| formula | symmetry | system | method | remark | surface formation energy [J/m²] |
|---|---|---|---|---|---|
| SnNb4Se8 | F-43m, No. 216 | (001) facet, 10.5 Å thick layer | r²SCAN+SOC | doubtful: it includes the strain energy of another functional's geometry | 0.22 |
| CoSc2Si2 | P4/mbm, No. 127 | (100) facet, 9.1 Å thick layer | r²SCAN | - | 1.84 |
| Li2ZrF6 | P-31m | (10-11) surface, 12.6 Å film | r²SCAN+rVV10 | - | 0.59 |
| Sc3PTe | P21/m | (010) surface, 7.8 Å film | TM | doubtful: it includes the strain energy of another functional's geometry | 1.46 |
| L21 GaCu2Sc | - | (110) facet, 4.3 Å thick layer | r²SCAN | - | 1.42 |
| InAgKCl6 | C2, No. 5 | (100) facet, 6.9 Å thick layer | HSE | doubtful: it includes the strain energy of another functional's geometry | 0.10 |
| Al2InNAs2 | P3m1, No. 156 | (11-20) facet, 5.8 Å thick layer | PET-OMat-S (machine-learned potential) | - | 0.69 |
| NaLi2LaP2 | P-3m1 | (11-20) surface, 6.4 Å film | optB88-vdW | doubtful: it includes the strain energy of another functional's geometry | 1.12 |
| IrFe3 | R-3m, No. 166 | (0001) facet, 5.1 Å thick layer | GGA-PBEsol | - | 2.85 |
| CuSrGe | I4_1md, No. 109 | (110) facet, 7.6 Å thick layer | HSE | doubtful: it includes the strain energy of another functional's geometry | 0.82 |
| ZrBaN2 | P4/nmm, No. 129 | (100) facet, 8.3 Å thick layer | DFT-LDA | doubtful: it includes the strain energy of another functional's geometry | 1.10 |
| In3Ni | P4_2/mnm, No. 136 | (100) facet, 13.5 Å thick layer | GAM | doubtful: it includes the strain energy of another functional's geometry | 0.56 |